DFT results

Within r²SCAN+rVV10, dicobalt carbide (No. 58) (-2.4% uniaxial strain parallel to [100]) is found to have a density of states within about 0.2 eV of the Fermi level of 0.828 states/eV per atom, an energy relative to the unstrained cell of 3.752 meV/atom and a uniaxial stress, positive in tension of -5.575 GPa. CuPd5Ti2 (No. 139) (-2.4% (001) biaxial strain) was studied in EAM (force field), where its energy relative to the unstrained cell equals 6.433 meV/atom and its mean in-plane stress, positive in tension equals -3.049 GPa. HgCd4Se2Te3 (R3m) was studied in mBEEF, where its mean electron mass equals 0.05 m_e. Within PBEsol, ordered Ba0.5Sr0.5Al2S2Se2 (No. 21) (under an applied pressure of 2 GPa) is found to have a static permittivity of 8.7. Within PBEsol, CuOSeY (No. 129) (under an applied pressure of 5 GPa) is found to have a volume of 15.1 Å³/atom. AlAs2LaNi2 (No. 164) was studied in r²SCAN, where its energy of formation equals -0.82 eV/atom. Within rVV10, W3Cu2 (I4/mmm) is found to have a volume of 14.9 Å³/atom. Within r²SCAN, ordered Mg0.4Zn0.2Cd0.4S0.4Te0.6 (No. 8) is found to have a mean distance from Cd to its 4 nearest neighbours of 2.728 Å and a mean distance from Zn to its 4 nearest neighbours of 2.491 Å.